Computed values

TiP in Fm-3m (started as C2/m) was studied in DFT (r2SCAN), where its DOS within ~0.4 eV of E_F equals 0.607 states/eV per atom. Within DFT (r2SCAN), orthorhombic Co2NiRh2CuAl6 in Pmm2 is found to have a DOS within ~0.4 eV of E_F of 0.330 states/eV per atom. Within DFT (PBEsol), Sn3Si4C5Ge2 in Cm (-2.4% biaxial strain in the (001) plane) is found to have a DOS within ~0.4 eV of E_F of 0.165 states/eV per atom, an energy difference ΔE with respect to the unstrained lattice of 13.26 meV/atom and an average in-plane normal stress (+ tensile, − compressive) of -5.950 GPa. Within PBEsol+D3(BJ), trigonal Bi3Sb3Se4S2 in P3m1 is found to have a DOS within ~0.4 eV of E_F of 0.152 states/eV per atom. Sn2SSeTe2 in Cm (on the lattice of Mo2SSeTe2) was studied in rVV10, where its DOS within ~0.4 eV of E_F equals 0.517 states/eV per atom. Within DFT (r2SCAN), tetragonal Pb3Hg3S2Se4 in P4mm (remark: doubtful) is found to have a DOS within ~0.4 eV of E_F of 0.188 states/eV per atom. SnCdO2 in P4mm (at 3 GPa) was studied in vdW-DF-cx (remark: doubtful: the average over energy may be far from the value at the Fermi level itself, and can even change the other way), where its DOS within ~0.4 eV of E_F equals 0.307 states/eV per atom. Within DFT-LDA, cubic Ga3Te4 in Fd-3m is found to have a DOS within ~0.4 eV of E_F of 0.304 states/eV per atom. trigonal Si3C in P3m1 (+2.4% (0001) biaxial strain, out-of-plane dimension fixed) was studied in DFT-LDA, where its DOS within ~0.4 eV of E_F equals 0.148 states/eV per atom. Within DFT (PBE), tetragonal MnPt3 in P4/mmm (remark: not the ground state) is found to have a DOS within ~0.4 eV of E_F of 0.897 states/eV per atom and a largest local spin magnetic moment μ_spin of 3.776 Bohr magnetons. When MnPt3 (Cu3Au type, Pm-3m) is measured, the ordered moment is 3.6 μB (for Mn, 77 K, atomically ordered). orthorhombic Nb2WMoTe8 in Pmm2 was studied in rev-vdW-DF2 (remark: doubtful), where its DOS within ~0.4 eV of E_F equals 0.518 states/eV per atom. monoclinic W2Re2S4TeSe3 in Pm (under 1 GPa pressure) was studied in r²SCAN+rVV10, where its DOS within ~0.4 eV of E_F equals 0.369 states/eV per atom. orthorhombic CaTi2O4 in Cmcm (+1.6% strain along [010], no Poisson relaxation) was studied in PBEsol+U, where its DOS within ~0.4 eV of E_F equals 0.382 states/eV per atom. Within revTPSS, triclinic PbSiGe2 in P1 is found to have a DOS within ~0.4 eV of E_F of 0.119 states/eV per atom. Fe2CoPd in Amm2 (on the lattice of Fe2CoNi) was studied in DFT-LDA, where its DOS within ~0.4 eV of E_F equals 1.163 states/eV per atom, its spin polarization around the Fermi energy equals -17.35 % and its largest local spin magnetic moment μ_spin equals 2.537 Bohr magnetons. Within DFT (PBEsol), TiTa5Al2C4 in P3m1 is found to have a DOS within ~0.4 eV of E_F of 0.274 states/eV per atom. Within DFT (PBE), monoclinic ordered NiSi0.125Ge0.875 in Pm (remark: doubtful: the average over energy may be far from the value at the Fermi level itself, and can even change the other way) is found to have a DOS within ~0.4 eV of E_F of 0.296 states/eV per atom. Within DFT (PBE), monoclinic HfVO4 in P21/c (remark: doubtful: the average over energy may be far from the value at the Fermi level itself, and can even change the other way) is found to have a DOS within ~0.4 eV of E_F of 0.418 states/eV per atom. Within DFT (PBEsol), PdPt in Fd-3m (remark: doubtful) is found to have a DOS within ~0.4 eV of E_F of 1.536 states/eV per atom. Within DFT (PBE), cubic CrGa4 in Im-3m is found to have a DOS within ~0.4 eV of E_F of 0.138 states/eV per atom. orthorhombic Mg14ZnIn in Amm2 was studied in WC, where its DOS within ~0.4 eV of E_F equals 0.378 states/eV per atom. Within DFT-LDA, orthorhombic Ti8CN3 in C222 (under 12 GPa pressure) is found to have a DOS within ~0.4 eV of E_F of 0.501 states/eV per atom. Within DFT-LDA, hexagonal NbW3Se8 in P-6m2 is found to have a DOS within ~0.4 eV of E_F of 0.241 states/eV per atom. Within DFT-LDA, TaSi3C4 in P3m1 (remark: doubtful: the average over energy may be far from the value at the Fermi level itself, and can even change the other way) is found to have a DOS within ~0.4 eV of E_F of 0.156 states/eV per atom.